{"compound": "gallium nitride (GaN)", "system": "defect pair of a substitutional P impurity at the N site and a N-site vacancy, charge 0, spin 1/2, about Cs symmetry, nucleus: Ga with 3 N at 1.96 to 1.97 Å and 1 Ga at 2.65 Å, 3.2 Å from the atom with the most spin", "method": "PBEsol on HSE06 geometries", "⁶⁹Ga nuclear quadrupole coupling eQV_zz/h [MHz]": 21.7, "net spin within the atom's Voronoi cell [electrons]": 0.100}
{"compound": "monoclinic gallium oxide", "system": "defect pair of a substitutional C impurity at the O site and a H interstitial, charge 0, spin 1/2, on the O site with 3 Ga at a mean 1.91 Å, about Cs symmetry, nucleus: Ga with 4 O at 1.83 to 1.87 Å, 3.51 Å from the atom with the most spin, mean of 2 alike", "method": "HSE06", "remark": "this charge is never the stable one; the sign means little, as η is near 1", "⁶⁹Ga nuclear quadrupole coupling eQV_zz/h [MHz]": 13.6, "η": 0.97}
{"compound": "IGZO (InGaZnO4)", "space_group": "P2/m, monoclinic", "system": "substitutional Tc impurity at the Ga site, Ga and Zn ordered in rows, charge +2, spin 1, about Cs symmetry, nucleus: Ga with 4 O at 1.85 to 1.90 Å, 3.26 Å from the atom with the most spin", "method": "HSE06", "⁶⁹Ga nuclear quadrupole coupling eQV_zz/h [MHz]": 9.54, "η": 0.85, "net spin within the atom's Voronoi cell [electrons]": 0.006, "net s-electron spin within the atom's projector augmented-wave sphere [electrons]": 0.003, "site-projected net spin of p character (PAW sphere) [electrons]": 0.003}